Calculated properties

Task: estimate the PET-MAD-S 1.6 (machine-learned potential) result for orthorhombic CsKAuAs [Ama2].
Answer: formation enthalpy -0.60 eV/atom

Q: What does WC give for HgAl4Sb4S [R3m] (remark: doubtful: it includes the strain energy of another functional's geometry)?
A: The formation enthalpy is -0.22 eV/atom.

Q: What does r2SCAN+D4 give for orthorhombic ordered Ba0.25Sr0.75HN [Imm2]?
A: The formation enthalpy is -0.82 eV/atom.

Task: estimate the r²SCAN result for trigonal ordered Mg2Si0.5Ge0.5O4 [P3m1].
Answer: formation enthalpy -2.75 eV/atom

Q: What does MACE-MPA-0 (machine-learned potential) give for monoclinic Pd6AgAu3Sn2 [Cm]?
A: The formation enthalpy is -0.31 eV/atom.

Q: What does r²SCAN give for monoclinic Rb2LaBiSe4 [P2/m]?
A: The formation enthalpy is -1.50 eV/atom.

Task: estimate the r²SCAN result for cubic Ti6PtPd [Pm-3].
Answer: formation enthalpy -0.52 eV/atom

Task: estimate the r2SCAN-L result for orthorhombic Zn2CuAl [Cmmm] (remark: doubtful: it includes the strain energy of another functional's geometry).
Answer: formation enthalpy 0.00 eV/atom

Task: estimate the optB88-vdW result for trigonal HfTi2GeC4 [P3m1] (remark: doubtful: it includes the strain energy of another functional's geometry).
Answer: formation enthalpy -0.17 eV/atom

Q: What does PET-OMAD-S (machine-learned potential) give for trigonal Cd2HgS2Te [P3m1]?
A: The formation enthalpy is -0.38 eV/atom.

Task: estimate the LDA result for cubic RbNa2Bi [Fm-3m].
Answer: formation enthalpy -0.43 eV/atom

Task: estimate the RPA@r2SCAN result for cubic HfNiZn2 [F-43m].
Answer: formation enthalpy -0.25 eV/atom

Q: What does r²SCAN give for cubic TiCu2Al [Fm-3m]?
A: The formation enthalpy is -0.34 eV/atom.

Q: What does r²SCAN give for orthorhombic Na3Ta2NbO9 [Cmmm]?
A: The formation enthalpy is -2.82 eV/atom.

Task: estimate the RPA@r2SCAN result for RbRhO2 [R-3m].
Answer: formation enthalpy -1.20 eV/atom

Q: What does HSE06 give for monoclinic LaLuTa2O8 [C2]?
A: The formation enthalpy is -3.34 eV/atom.

Q: What does PBEsol give for monoclinic Tl2PbI3Cl [Cm]?
A: The formation enthalpy is -0.83 eV/atom.

Q: What does r2SCAN+SOC give for tetragonal NbMoSi4 [P4/mmm]?
A: The formation enthalpy is -0.44 eV/atom.

Task: estimate the rMS-RPBEl result for Be5Sc [P6/mmm].
Answer: formation enthalpy -0.19 eV/atom

Q: What does LDA give for W2GeSi3 [P4mm]?
A: The formation enthalpy is -0.32 eV/atom.

Experimentally, Cu3Zn (phase not stated) has a formation enthalpy of -30.1 kJ/mol (298 K).
Task: estimate the HSE06 result for tetragonal Cu3Zn [P4/mmm].
Answer: formation enthalpy -0.05 eV/atom

Q: What does r²SCAN give for tetragonal Be2CuScTe4 [I-42m]?
A: The formation enthalpy is -0.56 eV/atom.

Task: estimate the vdW-DF3-opt2 result for tetragonal AgZn2AlSe4 [I-42m].
Answer: formation enthalpy -0.67 eV/atom

Q: What does PBEsol give for tetragonal HfPt2Au [P4/mmm]?
A: The formation enthalpy is -0.70 eV/atom.